Cs2TeCl4I2 (space group I4/mmm, #139), P = 4.5 GPa by DFT-r2SCAN -> cell length a 7.550 Å, length of lattice vector c 9.770 Å, crystal density 4.706 g/cm³, average nearest-neighbor distance 2.846 Å
In5Ga2P3As4 (space group R3m) by PET-MAD-S 1.6 (machine-learned potential) -> heat of formation -0.36 eV atom⁻¹
Mg2AuGaSe4 (space group I-42m, #121) by DFT-PBEsol -> CBM effective mass 0.10 mₑ
MgHf4InN2 (space group P-6m2, #187) by rVV10 -> density of states N(E) averaged over approximately EF ± 0.2 eV 0.420 states/eV per atom
Na2H4O2BrI (space group Pmm2) by MACE-MPA-0 (machine-learned potential) -> GH 9.23 GPa, Hill Young's modulus EH 23.89 GPa, largest normal-mode wavenumber at the simulation cell's Brillouin-zone center 3417 cm^-1, Hill-averaged Poisson ratio 0.295, longitudinal acoustic velocity (polycrystalline average) 3.481 km/s, vt (polycrystal) 1.878 km/s
ordered Mg0.25Cd0.5Zn0.25S (space group P3m1, #156) by DFT-r2SCAN -> atomic volume 23.2 Å³ per atom
Fe2Pd2Al (space group R-3m, #166) by r2SCAN+rVV10 -> density of states N(E) averaged over approximately EF ± 0.2 eV 0.629 states/eV per atom, degree of spin polarisation around EF -53.77 %, highest spin magnetic moment among all atomic sites 3.044 μ_B
ordered CdS0.25Se0.25Te0.5 (space group P-42m, #111), strained +4.5% in shear between [001] and [100] by DFT-HSE06 -> calculated Eg^dir 1.267 eV, strain energy per atom 4.218 meV per atom, τ 0.968 GPa
AuCuZn4 (space group C2/m, #12) by DFT (LDA) -> atomic volume 13.0 Å³ per atom
CaPd2Sn (space group R-3m), +3% uniaxial strain along [1-100] by DFT-r2SCAN -> lowest optical phonon frequency at Γ (imaginary shown as negative) 72.55 cm^-1
AlGa3C2O2 (space group Fmm2) by DFT-r2SCAN -> heat of formation -0.91 eV atom⁻¹
ordered NaIn0.5Ga0.5Se2 (space group I-42m, #121) by PET-MAD-S 1.6 (machine-learned potential) -> atomic volume 28.5 Å³ per atom
bismuth tribromide (space group C2/m, #12), +1% (001) biaxial strain by r2SCAN+rVV10 -> strain energy per atom 0.634 meV per atom, ⟨σ∥⟩ (tension positive) 0.284 GPa
double perovskite Ba2InSbO6 by DFT-PBEsol -> heat of formation -2.23 eV atom⁻¹
TiTa2Nb5 (space group I4/mmm, #139) by DFT-r2SCAN -> crystal density 10.15 g/cm³, average nearest-neighbor distance 2.853 Å, cell length a 6.588 Å, length of lattice vector c 6.591 Å, average Nb-site bond length (8 nearest neighbors) 2.853 Å
SrLi2GeS2Se2 (space group C2), -1% biaxial strain in the (001) plane by rev-vdW-DF2 -> strain energy per atom 1.217 meV per atom, ⟨σ∥⟩ (tension positive) -0.842 GPa
Zn5Tl2S8 (space group I-4m2, #119) by PBEsol+D3(BJ) (remark: doubtful: it includes the strain energy of another functional's geometry) -> heat of formation -0.61 eV atom⁻¹
MgInBi (space group F-43m, #216) by TM -> atomic volume 28.3 Å³ per atom
Bi3SbGe2O10 (space group P1, #1) by MACE-MPA-0 (machine-learned potential) -> vt (polycrystal) 2.287 km/s, Debye temperature from elastic constants 302.3 K
Ti3Pd5 (space group P4/mmm), +3% biaxial strain in the (001) plane by N12 -> atomic volume 15.7 Å³ per atom
AgHg2InSe3S (space group Cm, #8) by AM05 (remark: doubtful: it includes the strain energy of another functional's geometry) -> heat of formation -0.29 eV atom⁻¹
AgInGeO4 (space group I-4) by DFT-PBEsol -> bulk modulus B 61 GPa
CaMg2S3 (space group Immm, #71) by DFT-PBEsol -> bulk modulus B 71 GPa
B5N2P2As (space group R3m, #160) by DFT-r2SCAN (remark: without LO-TO splitting) -> highest phonon wavenumber at q = 0 (without LO–TO splitting) 1018 cm^-1
Ag2ZnSiTe4 (space group I-4, #82) by PET-OMat-S (machine-learned potential) -> GH 15.83 GPa, Hill Young's modulus EH 42.10 GPa, C11 56.60 GPa, C12 35.14 GPa, C13 34.60 GPa, C33 50.28 GPa
ordered ZnSe0.125Te0.875 (space group P-42m, #111) by HISS -> calculated Eg^dir 2.618 eV
HfZrNbTe6 (space group P3m1, #156), -0.8% (0001) biaxial strain by r2SCAN+rVV10 -> atomic volume 29.1 Å³ per atom
Sn2GeC5 (space group P3m1) by PET-OMat-S (machine-learned potential) -> atomic volume 12.9 Å³ per atom
SrCuO6I (space group P312, #149), +1.5% [1-100] uniaxial strain, lateral dimensions fixed by DFT-PBEsol (remark: doubtful: two programs disagree under PBEsol) -> magnetization M 0.22 μB/atom
ZrTiVSi6 (space group Cm, #8) by DFT-PBEsol (remark: without LO-TO splitting) -> highest phonon wavenumber at q = 0 (without LO–TO splitting) 362 cm^-1
Y2S2Se (space group Immm, #71) by r2SCANh+SOC -> calculated band gap Eg 2.82 eV
ruthenium monoboride (space group I4_1md, #109) by optB88-vdW -> density of states N(E) averaged over approximately EF ± 0.2 eV 0.652 states/eV per atom, mean Fermi velocity ⟨vF⟩ 3.075 10⁵ m/s